Simulation summary

Q: What does r2SCAN ΔSCF on r2SCAN+rVV10 geometries give for a C atom (in a molecule with no bond to the surface; bonded to H, 2 C and Hf; one of 5 alike) of intact adsorbed HfCp(NMe2)3 on amorphous SiO2 with 4.1 OH per nm² (coverage 0.69 per nm²) (remark: its lab check passed, but had no case like this; one small patch, and a learned potential made the glass; the surface is metastable, as it has a lower form; at best metastable, as a reacted form is lower)?
A: The core-level C 1s binding energy (from the vacuum level of the adsorbate-free surface, calibrated to one measured line) is 290.58 eV.

Task: estimate the r2SCAN+rVV10 result for the reaction Si2H6(g) → SiH3* + SiH3* (dissociative adsorption) at two neighbouring atoms of a step's edge (bare Si and bare Si) on otherwise H-covered 4H-SiC(000-1) with bilayer steps (2.62 nm² cell).
Answer: length of the new Si-Si bond in the product (shorter of two) 2.39 Å and length of the new Si-Si bond in the product (longer of two) 2.40 Å

Task: estimate the rev-vdW-DF2 result for the reaction SiCl2CH3* → CH3* + SiCl2* on Si-terminated PtSi(011) (axes b < a < c) (remark: this method missed its lab check).
Answer: activation barrier from the adsorbed reactant 1.35 eV

Q: What does LAK with a full core hole on r2SCAN geometries give for a hydroxyl's O at interstitial H (charge +1) in low-density amorphous InGaZnO4 (5.24 g/cm³) (remark: such values missed their lab check; a learned potential made the glass; some sites aren't minima in HSE06; some sites include a lasting rearrangement of the glass)?
A: The onset of the O K-edge absorption (where the cross-section reaches 0.25 Mb, with 1 eV broadening, calibrated to ZnO's measured peak, mean over 16 sites) is 533.39 eV, the onset of the O K-edge absorption (where the cross-section reaches 0.25 Mb, with 1 eV broadening, calibrated to ZnO's measured peak, lowest of 16 sites) is 532.70 eV, the onset of the O K-edge absorption (where the cross-section reaches 0.25 Mb, with 1 eV broadening, calibrated to ZnO's measured peak, highest of 16 sites) is 533.97 eV, the scatter (1σ) of the onset of the O K-edge absorption (over 16 sites) is 0.37 eV, the onset of the O K-edge absorption (where the cross-section reaches 0.25 Mb, with 1 eV broadening, calibrated to ZnO's measured peak, mean over the 3 sites where it's bonded to 1 Ga and 1 Zn) is 533.73 eV and the onset of the O K-edge absorption (where the cross-section reaches 0.25 Mb, with 1 eV broadening, calibrated to ZnO's measured peak, mean over the 3 sites where it's bonded to 2 In and 1 Zn) is 533.33 eV.

Task: estimate the r2SCAN+rVV10 result for a freestanding Hf0.5Zr0.5O2 membrane with (-111) faces and 5 cation layers, derived from the monoclinic P21/c polymorph (alternating Hf/Zr layers, coverage of 3 HCl per 44 Å² surface cell on each side) (remark: not checked against measurements).
Answer: change from the bulk in the spacing between cation layers 1 and 2 (counted from the surface, mean of both faces) 0.2 % and change from the bulk in the spacing between cation layers 2 and 3 (counted from the surface, mean of both faces) 0.4 %

Task: estimate the transition-state theory on HSE06-D3(BJ)//r2SCAN+rVV10 result for Mo(CO)6 adsorbed on a full inhibitor layer of benzenethiol (bound by PhSH + NH2* → C6H5S* + NH3; 3.4 per nm²) on NH2/NH-terminated amorphous Si3N4 (4.3 NH2/nm², 4.3 NH/nm²) (1.16 nm² periodic slab model) (remark: not checked against measurements; one patch of a glass that a learned potential made; the slab has a lower form; with estimated vibrations).
Answer: Arrhenius activation energy of molecular desorption (250 °C) 0.39 eV, log10 of the rate constant of molecular desorption in s⁻¹ (150 °C) 11.7 and log10 of the rate constant of molecular desorption in s⁻¹ (250 °C) 12.7

Task: estimate the ωB97M-V/SMD//B3LYP-D4 result for the aqueous cleavage of the Si-O bond of Si(OSiH3)(OH)2-OSiH3 (a cluster model of SiO2) by NH3 (3 further explicit waters, etchant at 1 mol/L, associative path) (remark: this method missed its lab check).
Answer: electronic energy of the reactant complex relative to the separated reactants -52.8 kJ/mol, electronic energy of the first transition state relative to the separated reactants (Si-N forms) -21.2 kJ/mol, electronic energy of the first intermediate relative to the separated reactants (adduct) -43.2 kJ/mol, electronic energy of the second transition state relative to the separated reactants (Si-O forms) -0.5 kJ/mol, electronic energy of the second intermediate relative to the separated reactants (adduct) -8.0 kJ/mol and electronic energy of the third transition state relative to the separated reactants (3 H transfers) 37.9 kJ/mol

Q: What does r2SCAN+rVV10//rev-vdW-DF2 give for TiF4 adsorbed on Si-terminated C49-TiSi2(021) (axes a < c < b) (remark: the same calculation in rev-vdW-DF2 missed its lab check)?
A: The adsorption energy (negative if bound) is -0.36 eV and the formation energy (against Ti(s), HF(g) and H2(g)) is -6.31 eV.

Q: What does ωB97M-V/C-PCM//B3LYP-D4 give for the aqueous cleavage of the Si-N bond of Si(NH2)2F-NH2 (a cluster model of silicon nitride) by HF with H3O⁺ (3 further explicit waters, etchant at 1 mol/L, its parts already together, associative path) (remark: this method missed its lab check)?
A: The Gibbs energy of the reactant complex relative to the separated reactants (25 °C) is -25.9 kJ/mol, the Gibbs energy of the first transition state relative to the separated reactants (Si-F forms and 3 H transfers, 25 °C) is -13.5 kJ/mol, the Gibbs energy of the first intermediate relative to the separated reactants (adduct, 25 °C) is -121.2 kJ/mol, the Gibbs energy of the second intermediate relative to the separated reactants (adduct, 25 °C) is -120.1 kJ/mol, the Gibbs energy of the second transition state relative to the separated reactants (Si-O forms, 25 °C) is -91.6 kJ/mol and the Gibbs energy of the third intermediate relative to the separated reactants (adduct, 25 °C) is -119.5 kJ/mol.

Task: estimate the RPBE//r2SCAN+rVV10 result for the reaction HF(g) → HF(surface, split or whole) on HF-covered rutile TiO2(110) (5.2 HF/nm², initially bare) (in-plane supercell area: 1.15 nm2) (remark: not checked against measurements; a rebuilt layer, which a real surface needn't reach; sensitive to the slab's thickness).
Answer: mean reaction energy (from zero up to this coverage) -0.84 eV and mean reaction energy (from 3.5 per nm² up to this coverage) -0.66 eV

Q: What does ωB97X-D3(BJ) give for gaseous TiMeF3 (name: trifluoro(methyl)titanium)?
A: The Hirshfeld charge on the Ti atom is 0.74 e, the Hirshfeld charge on the methyl ligand is -0.06 e and the Hirshfeld charge on each F atom is -0.23 e.

Task: estimate the B3LYP-D4/C-PCM result for the second transition state in the aqueous cleavage of the Si-N bond of SiF-NH at a corner of the cage Si4(NH)6, whose other corners bear H (a cluster model of silicon nitride) by F⁻ (3 further explicit waters, etchant at 1 mol/L, associative path; at this point: H transfer).
Answer: Si-N distance (bond to the leaving group) 1.945 Å and magnitude of the imaginary frequency 786 cm-1